Computed values

RPBE on r2SCAN geometries predicts that Ca on Si's site in NiSi in Pnma (remark: not checked against measurements) has a solution energy of Ca relative to bulk Ca and bulk Si of 1.65 eV.

RPBE on r2SCAN geometries gives a Ti-on-Ir substitution in iridium monosilicide in Pnma, No. 62 (chemical potentials bounded by the elemental phases or spontaneous vacancy formation, competing compounds not considered) (remark: not checked against measurements) a heat of solution of bulk titanium at the Ir-rich limit of -0.03 eV and a heat of solution of bulk titanium at the Si-rich limit of -1.36 eV.

PBEsol on r2SCAN geometries predicts that an extra Ge atom in amorphous W39Si23N38 (relaxed from the largest voids, mean over sites) (remark: not checked against measurements; a learned potential made the glass; the glass settled further at some sites) has a formation energy in the Ge-rich limit (bulk Ge reference) of 0.52 eV.

r2SCAN+rVV10 on rescaled r2SCAN geometries gives Cl bound to the Ti vacancy in TiAlN₂ in I4₁/amd, No. 141 (Cl next to 6 N and 3 Ti and 1 Al, one Al atom moved from its own site to a site of Ti, including the vacancy's formation, Cl taken from HCl with release of H2, removed Ti referred to the pure element) (remark: not checked against measurements) a heat of solution without zero-point correction of 8.90 eV and a zero-point-corrected dissolution energy (zero-point term from r²SCAN) of 8.92 eV.

PBEsol on r2SCAN geometries gives Zn on Ru's site in RuTi in Pm-3m (rich limits set by the pure elements or spontaneous vacancies, ignoring other compounds) (remark: not checked against measurements) a heat of solution of bulk zinc at the Ru-rich limit of 1.34 eV and a heat of solution of bulk zinc at the Ti-rich limit of -0.17 eV.

r2SCAN+rVV10 on r2SCAN geometries predicts that an Sb atom inserted into amorphous SiBCN containing 8% H (for q = 0, averaged over cells with only the lowest-energy site of each counted) (remark: not checked against measurements; the glass is a bond-switching model; the guest binds to a flaw of the glass in some cells; the glass settled further in some cells; an electronic state is unsure) has a formation energy in the Sb-rich limit (bulk Sb reference) of 0.97 eV and an E_sol (ref. free Sb atom) of -1.82 eV.

r2SCAN gives yttrium interstitial in amorphous Zr₄₁Si₁₁N₄₈ (inserted into the largest voids, then relaxed, average over sites) (remark: not checked against measurements; a learned potential made the glass; an estimate, as the glass settled further at some sites) a formation energy in the Y-rich limit (bulk Y reference) of -0.99 eV.

optB86b-vdW on r2SCAN geometries predicts that Ge on Nb's site in NbC in Fm-3m (rich limits set by the pure elements or spontaneous vacancies, ignoring other compounds) (remark: not checked against measurements) has a heat of solution of bulk germanium at the Nb-rich limit of 3.34 eV and a heat of solution of bulk germanium at the C-rich limit of 3.21 eV.

PBEsol on rescaled r2SCAN geometries gives He bound to the Al vacancy in OsAl in Pm3̄m, No. 221 (He with 7 Al and 7 Os neighbours, one Os moved onto an Al site, vacancy formation included, He from He gas, removed Al referenced to the pure element) (remark: not checked against measurements) a heat of solution without zero-point correction of 4.69 eV and a zero-point-corrected dissolution energy (zero-point term from r²SCAN) of 4.78 eV.

PBEsol on r2SCAN geometries gives a Cd-on-Mo substitution in molybdenum mononitride in Pnma, No. 62 (remark: not checked against measurements; the perfect host can distort, which makes this less sure) a solution energy of Cd relative to bulk Cd and bulk Mo of 3.39 eV.

RPBE on rescaled r2SCAN geometries predicts that interstitial B in Ta2AlC in P63/mmc (most stable site, B takes a site of C and pushes that atom out, B next to 6 Ta, host C displaced off the lattice sites, B taken from α-rhombohedral B) (remark: not checked against measurements; the lowest interstitial has a host atom off its site, which may take a high barrier to reach; in the undisturbed crystal it would dissolve less, bind to vacancies more strongly and perhaps move faster) has a heat of solution without zero-point correction of 0.96 eV.

r2SCAN predicts that Au on Hf's site in Hf in P63/mmc (remark: not checked against measurements) has an Au defect formation energy (reference: elemental bulk Au) of -0.53 eV.

RPBE on r2SCAN geometries gives Ga in an interstitial position in pentatitanium trisilicide in P6₃/mcm, No. 193 (remark: not checked against measurements; it pushes an atom of Si off its site) a Ga defect formation energy (reference: elemental bulk Ga) of 0.53 eV.

RPBE on r2SCAN geometries gives a Pd-on-Zr substitution in zirconium disilicide in Cmcm, No. 63 (chemical potentials bounded by the elemental phases or spontaneous vacancy formation, competing compounds not considered) (remark: not checked against measurements) a heat of solution of bulk palladium at the Zr-rich limit of 2.19 eV and a heat of solution of bulk palladium at the Si-rich limit of 0.53 eV.

PBEsol on r2SCAN geometries predicts that tin interstitial in amorphous Zr₂Al₂O₇ (q = +2, midgap Fermi level, mean over the most stable site in each supercell) (remark: not checked against measurements; a learned potential made the glass) has a formation energy in the Sn-rich limit (bulk Sn reference) of 0.74 eV and an E_sol (ref. free Sn atom) of -2.82 eV.

r2SCAN+rVV10 on rescaled r2SCAN geometries predicts that C bound to the O vacancy in iridium oxide in P4₂/mnm, No. 136 (3 Ir and 1 O around C, counting O vacancy formation relative to pure O, C supplied by CH₄ with loss of H₂) (remark: not checked against measurements) has a heat of solution without zero-point correction of 4.31 eV and a zero-point-corrected dissolution energy (zero-point term from r²SCAN) of 3.77 eV.

r2SCAN gives a Mg-on-Mo substitution in dimolybdenum nitride in I4₁/amd, No. 141 (remark: not checked against measurements; the host's order may not be its lowest; the perfect host can distort, which makes this less sure; the ideal crystal is unstable in this method; may not be converged with the cell's size) a solution energy of Mg relative to bulk Mg and bulk Mo of -0.98 eV.

r2SCAN+rVV10 on rescaled r2SCAN geometries gives F bound to the C vacancy in hafnium carbide in Fm3̄m, No. 225 (F coordinated by 6 Hf, vacancy formation energy included, F referenced to F₂ gas and removed C to elemental C) (remark: not checked against measurements) a heat of solution without zero-point correction of -3.41 eV and a zero-point-corrected dissolution energy (zero-point term from r²SCAN) of -3.39 eV.

r2SCAN gives silver interstitial in amorphous ZrSiO₄ (q = +2, midgap Fermi level, mean over the most stable site in each supercell) (remark: not checked against measurements; a learned potential made the glass) a formation energy in the Ag-rich limit (bulk Ag reference) of 2.48 eV and an E_sol (ref. free Ag atom) of -0.39 eV.

RPBE on r2SCAN geometries gives Ag in an interstitial position in molybdenum monocarbide in P6̄m2, No. 187 (remark: not checked against measurements; it pushes an atom of C off its site) an Ag defect formation energy (reference: elemental bulk Ag) of 11.25 eV.

optB86b-vdW on r2SCAN geometries gives a Fe-on-Al substitution in ScAl in Pm3̄m, No. 221 (remark: not checked against measurements) a solution energy of Fe relative to bulk Fe and bulk Al of 0.48 eV.

r2SCAN+rVV10 on r2SCAN geometries gives an extra Sr atom in phosphosilicate glass with one P to eight Si (charge +2, Fermi level at mid-gap, mean over cells' lowest sites) (remark: not checked against measurements; the glass is a bond-switching model) a formation energy in the Sr-rich limit (bulk Sr reference) of -3.34 eV and an E_sol (ref. free Sr atom) of -5.32 eV.

r2SCAN+rVV10 predicts that one N2 molecule in Si-rich a-SiN:H with 13 at.% H (Si₅₂N₅₆H₁₆ model) (lowest-energy site in one cell, centered 2.24 Å from the nearest atom of the pristine glass, shortest contact N–H 2.14 Å) (remark: not checked against measurements; the glass is a bond-switching model; for the intact gas, which may also react with the glass) has a solution energy (relative to the free gas, negative if bound) of 0.10 eV and a zero-point energy correction to the solution energy of 0.05 eV.

RPBE on r2SCAN geometries predicts that a Re-on-Nb substitution in Nb₄N₃ in I4/mmm, No. 139 (most stable of the symmetry-inequivalent sites, chemical-potential limits from the pure elements or the onset of spontaneous vacancies, other compounds neglected) (remark: not checked against measurements) has a heat of solution of bulk rhenium at the Nb-rich limit of 2.01 eV and a heat of solution of bulk rhenium at the N-rich limit of 0.64 eV.